First-principles data

Formula, Symmetry, Case, Theory, Remark, Result
Au3GeSr2, No. 166, -1.5% biaxial strain in the (0001) plane, SCAN, -, DOS near E_F (about ±0.2 eV) 0.397 states/eV per atom
Cu3InZr4, No. 123, -, r²SCAN, -, DOS near E_F (about ±0.2 eV) 1.037 states/eV per atom
Al4Co, No. 139, +3.38% shear strain between [110] and [001], MS-B86bl, -, DOS near E_F (about ±0.2 eV) 0.402 states/eV per atom; strain-induced change in total energy 2.498 meV atom⁻¹; shear stress 1.614 GPa
PtPdTe3S, P3m1, -, r2SCAN+SOC, -, DOS near E_F (about ±0.2 eV) 0.501 states/eV per atom
VS2, P63mc, -, MS-PBEl, not the ground state; doubtful, DOS near E_F (about ±0.2 eV) 0.768 states/eV per atom
SiWZr, No. 46, -, r²SCAN, -, DOS near E_F (about ±0.2 eV) 0.511 states/eV per atom; Drude plasma energy ħω_p averaged over directions 2.643 eV; orientation-averaged ρλ product 25.91 10⁻¹⁶ Ω m²
Co2MgNb, No. 123, on the lattice of MgNbPt2, r²SCAN, -, DOS near E_F (about ±0.2 eV) 0.855 states/eV per atom
Cu3Au-type Pt3Sn, -, "+2% biaxial strain in the (001) plane, other dimensions held", HSE, -, DOS near E_F (about ±0.2 eV) 0.224 states/eV per atom; mean Fermi speed 3.574 10⁵ m/s; strain-induced change in total energy 18.02 meV atom⁻¹; mean in-plane normal stress in the tension-positive convention 8.479 GPa
CWZr, No. 189, -, SCAN+rVV10, -, DOS near E_F (about ±0.2 eV) 0.697 states/eV per atom
CaNiPdSi2, No. 119, -, MS2, -, DOS near E_F (about ±0.2 eV) 0.551 states/eV per atom
CdNbNi2, No. 123, -, r²SCAN, -, DOS near E_F (about ±0.2 eV) 0.692 states/eV per atom
AgGeZn, No. 216, -, AM05, -, DOS near E_F (about ±0.2 eV) 0.330 states/eV per atom; mean Fermi speed 10.83 10⁵ m/s